First-principles data

SnPb₂Hg (Cm); r2SCAN meta-GGA; D(E_F) 0.498 states/eV per atom; average v_F 10.32 10⁵ m/s
Zr₂CN (P4/mmm), +2.25% uniaxial strain along [100]; DFT-LDA; D(E_F) 0.244 states/eV per atom; average v_F 7.935 10⁵ m/s; energy relative to the unstrained structure 7.736 meV atom⁻¹; axial stress under uniaxial loading (tensile positive) 9.194 GPa
NbZrN₂ (P3m1), +1.5% shear strain between [1-100] and [0001]; DFT-LDA; D(E_F) 0.807 states/eV per atom; average v_F 2.707 10⁵ m/s; energy relative to the unstrained structure 0.396 meV atom⁻¹; shear stress component 0.604 GPa
WVC₂ (P-6m2); r2SCAN meta-GGA; D(E_F) 0.511 states/eV per atom; average v_F 4.923 10⁵ m/s
ZrTaSi₂ (R-3m), -2% biaxial strain in the (0001) plane; WC; D(E_F) 0.626 states/eV per atom
ZrCs₂F₄Cl₂ (P4/mmm); RPBE; D(E_F) 0.426 states/eV per atom
ScBP₂ (P3m1); r2SCAN meta-GGA; D(E_F) 0.545 states/eV per atom; average v_F 2.707 10⁵ m/s
MnTe (manganese telluride) (Fm-3m), +1.5% biaxial strain in the (111) plane; DFT (PBE) (remark: not the ground state); D(E_F) 0.721 states/eV per atom; average v_F 5.220 10⁵ m/s; spin polarization near the Fermi level -33.38 %; largest local spin magnetic moment μ_spin 4.040 μ_B; mean biaxial stress (tension positive) 1.265 GPa; vs experiment: unstrained MnTe (NiAs type, P63/mmc): ordered moment = 5 μB (for Mn)
PbRh (P6₃/mmc); DFT (PBE); D(E_F) 0.383 states/eV per atom; average v_F 7.235 10⁵ m/s
TaHf (Cmmm); r²SCAN+SOC; D(E_F) 1.597 states/eV per atom; average v_F 4.050 10⁵ m/s
CuNiV (Imm2), +3% uniaxial strain along [001]; DFT (PBEsol); D(E_F) 0.696 states/eV per atom; average v_F 3.344 10⁵ m/s; energy relative to the unstrained structure 7.407 meV atom⁻¹; axial stress under uniaxial loading (tensile positive) 6.640 GPa
ZnGeN₂ (zinc germanium nitride) (P-6m2); DFT-LDA (remark: doubtful); D(E_F) 0.357 states/eV per atom